Task: estimate the HSE06 result for As on N's site next to interstitial F in wurtzite GaN [P63mc] (charge 0, spin 1/2, about Cs symmetry, nucleus: Ga with 3 N at 1.90 to 1.92 Å and 1 As at 2.31 Å, 2.31 Å from the atom with the most spin) (remark: this charge is never the stable one; the isotropic part lacks core polarization).
Answer: Fermi contact term for ⁶⁹Ga 79.4 MHz and axial hyperfine coupling constant b of ⁶⁹Ga (with A∥ = a + 2b) 55.4 MHz

Q: What does r2SCAN on HSE06 geometries give for the Sn–As complex (Sn_{Ga}–As_{Ga}) in zinc-blende GaAs [F4̄3m, #216] (charge 0, spin 1/2, about Cs symmetry, nucleus: Ga with 4 As at 2.45 to 2.46 Å, 8.1 Å from the atom with the most spin, mean of 2 alike) (remark: the isotropic part lacks core polarization; in a test radical the isotropic part was over 25% off the all-electron value)?
A: The Fermi contact term for ⁶⁹Ga is 47.7 MHz and the axial hyperfine coupling constant b of ⁶⁹Ga (with A∥ = a + 2b) is 0.89 MHz.

Task: estimate the PBEsol on HSE06 geometries result for F on O's site next to Mg on Ga's site in β-Ga2O3 [C2/m] (charge +1, spin 1/2, on the O site with 3 Ga at a mean 1.91 Å and the Ga site with 6 O at a mean 2.00 Å, about C1 symmetry, nucleus: Ga with 4 O at 1.80 to 1.92 Å, 1.92 Å from the atom with the most spin) (remark: the isotropic part lacks core polarization).
Answer: Fermi contact term for ⁶⁹Ga -59.1 MHz and axial hyperfine coupling constant b of ⁶⁹Ga (with A∥ = a + 2b) 1.94 MHz

Task: estimate the PBEsol on HSE06 geometries result for Ga on Hf's site next to W on Hf's site in HfZrO4 [Pc] (polar orthorhombic phase, Hf and Zr in alternate (001) planes, charge -1, spin 1, about C1 symmetry, nucleus: Ga with 5 O at 1.94 to 2.09 Å, part of the defect, 3.65 Å from the atom with the most spin) (remark: the isotropic part lacks core polarization).
Answer: Fermi contact term for ⁶⁹Ga 76.9 MHz and axial hyperfine coupling constant b of ⁶⁹Ga (with A∥ = a + 2b) 1.17 MHz

Q: What does r2SCAN on HSE06 geometries give for the vacancy–Te complex (V_{Ga}–Te_{P}) in zinc-blende GaP [F4̄3m, #216] (charge -1, spin 1/2, about Cs symmetry, nucleus: Ga with 4 P at 2.35 to 2.38 Å, 2.35 Å from the atom with the most spin, mean of 2 alike) (remark: the isotropic part lacks core polarization; in a test radical the isotropic part was over 25% off the all-electron value)?
A: The Fermi contact term for ⁶⁹Ga is -42.8 MHz and the axial hyperfine coupling constant b of ⁶⁹Ga (with A∥ = a + 2b) is 2.24 MHz.